PBEsol+D3(BJ) predicts that Br substituting for Se (site 4 of 4) in InGa2TeSe2 [P1] (1 in 12) (remark: doubtful: it includes the strain energy of another functional's geometry) has a substitution energy E_sub of 0.54 eV.
PET-OMat-S (machine-learned potential) predicts that a S_N center (site 5 of 5) in ordered Sc0.375In0.375Ga0.25N [C2/m] (substitution level 1/24) has a substitution energy E_sub of 0.55 eV.
DFT-PBEsol predicts that a Ge_P center in H2MnPCO6 [C2/m] (substitution level 1/4) has a substitution energy E_sub of 2.84 eV.
SevenNet-0 (machine-learned potential) gives a Mn_Nb center in niobium digermanide [P3212] (substitution level 1/9) a substitution energy E_sub of 1.18 eV.
r²SCAN+SOC predicts that Cu substituting for Au in Ba2AuZn3 [Fmmm] (1 in 4) has a substitution energy E_sub of 1.53 eV.
r²SCAN+D3(BJ) gives a Sb_Te center (site 2 of 3) in ordered Hf0.5Zr0.5Se0.5Te1.5 [Cm] (substitution level 1/18) a substitution energy E_sub of 1.52 eV.
DFT (LDA) predicts that an As_P center (10-fold site) in ordered Cs1.5Rb0.5CuP [Pm] (substitution level 1/8) (remark: doubtful: it includes the strain energy of another functional's geometry) has a substitution energy E_sub of -0.02 eV.
DFT-PBEsol predicts that a Zn_Al center (11-fold site) in Pt2Al3 intermetallic [P-3m1] (substitution level 1/27) (remark: doubtful) has a substitution energy E_sub of 0.81 eV.
GAM predicts that I substituting for S (site 2 of 2) in YAgS2 [P212121] (1 in 16) (remark: doubtful: it includes the strain energy of another functional's geometry) has a substitution energy E_sub of 1.86 eV.
vdW-DF-C09 predicts that Hf substituting for Cu in chalcopyrite CuGaSe2 [I-42d] (1 in 8) (remark: doubtful: it includes the strain energy of another functional's geometry) has a substitution energy E_sub of 1.26 eV.
DFT-PBEsol predicts that a Te_I center in Br2 I1 Tl1 [P63/mmc] (substitution level 1/8) has a substitution energy E_sub of 1.36 eV.
SevenNet-l3i5 (machine-learned potential) predicts that a Co_Al center (11-fold site) in ε-Fe5Al8 (substitution level 1/16) has a substitution energy E_sub of 0.14 eV.
PET-OMat-S (machine-learned potential) predicts that an I_Se center in La4 Pt1 S2 Se1 [P2/m] (substitution level 1/4) has a substitution energy E_sub of 1.83 eV.
DFT (LDA) predicts that Ge substituting for S in 2H-NbS2 [P63/mmc] (1 in 16) (remark: doubtful: it includes the strain energy of another functional's geometry) has a substitution energy E_sub of 1.87 eV.
r²SCAN+rVV10 gives a Co_Pd center (10-fold site) in CaPd12 intermetallic [P6/mmm] (substitution level 1/36) (remark: doubtful: it includes the strain energy of another functional's geometry) a substitution energy E_sub of -0.13 eV.
WC predicts that a Mn_Ta center in tantalum molybdenum nitride TaMoN [P4/nmm] (substitution level 1/8) (remark: doubtful: it includes the strain energy of another functional's geometry) has a substitution energy E_sub of 2.11 eV.
DFT-HSE06 gives a Mg_Ta center in gamma′-TaCo3 (substitution level 1/8) a substitution energy E_sub of 2.05 eV.
DFT (LDA) gives an Au_Co center in NpCo2 intermetallic [Fd-3m] (substitution level 1/16) (remark: doubtful: it includes the strain energy of another functional's geometry) a substitution energy E_sub of 1.08 eV.
DFT-HSE06 gives a Ru_Hf center (4-fold site) in hafnium silicide Hf3Si2 [P4/mbm] (substitution level 1/24) a substitution energy E_sub of 0.30 eV.
r²SCAN+SOC gives an As_Si center (next to 5 Hf, 3 Pd and 1 Si) in hafnium palladium silicide Hf2PdSi2 [C2/m] (substitution level 1/12) (remark: doubtful: it includes the strain energy of another functional's geometry) a substitution energy E_sub of 0.52 eV.
WC gives a Hf_Mo center (site 2 of 2) in β′-molybdic oxide (substitution level 1/8) (remark: doubtful: it includes the strain energy of another functional's geometry) a substitution energy E_sub of -0.31 eV.
DFT (LDA) gives Hf substituting for Sc in Mg2ScBiO6 [R3] (1 in 7) (remark: doubtful: it includes the strain energy of another functional's geometry) a substitution energy E_sub of -0.83 eV.
PET-OMat-S+D3(BJ) (machine-learned potential) gives a Sb_Ge center (next to 1 Ge and 3 P) in As1 Ge3 P2 [C2/m] (substitution level 1/18) (remark: doubtful: it relaxed to a cell whose proportions differ from the given one's by over 8%) a substitution energy E_sub of 0.83 eV.
SOGGA11 predicts that an Ag_Ni center (site 2 of 3) in barium nickel oxide Ba6Ni5O15 [R32] (substitution level 1/5) (remark: doubtful: it includes the strain energy of another functional's geometry) has a substitution energy E_sub of 3.16 eV.
PET-OMat-S+D3(BJ) (machine-learned potential) predicts that a Mg_Ga center in ordered In0.5Ga0.5AlO3 [R3m] (substitution level 1/4) has a substitution energy E_sub of -0.36 eV.
DFT-HSE06 predicts that a Ta_Nb center (site 3 of 3) in a sheet of niobium rhenium selenide Nb3ReSe8 (substitution level 1/9) (remark: doubtful: the cell isn't fully relaxed) has a substitution energy E_sub of 0.13 eV.
DFT (LDA) gives Sb substituting for Se (site 1 of 5) in Ge8SSe7 [Cm] (1 in 14) (remark: doubtful: it includes the strain energy of another functional's geometry) a substitution energy E_sub of 1.40 eV.
DFT-PBEsol gives Ni substituting for Pd in Ba8Pd3Cu [R-3m] (1 in 6) a substitution energy E_sub of 1.36 eV.
rev-vdW-DF2 gives a Cu_Pt center in La3IrPt intermetallic [C2/m] (substitution level 1/6) (remark: doubtful: it includes the strain energy of another functional's geometry) a substitution energy E_sub of 2.03 eV.
DFT-r2SCAN gives Cr substituting for W in TiV4W [F-43m] (1 in 4) a substitution energy E_sub of 1.45 eV.
DFT-HSE06 predicts that a Sr_Ba center (site 3 of 3) in Ba5Pd2Sn intermetallic [Fmmm] (substitution level 1/20) has a substitution energy E_sub of -0.05 eV.
MS1 predicts that a Ga_Ge center (next to 6 Ni and 3 Pd) in palladium nickel germanide PdNiGe [P31m] (substitution level 1/9) (remark: doubtful: it includes the strain energy of another functional's geometry) has a substitution energy E_sub of 0.30 eV.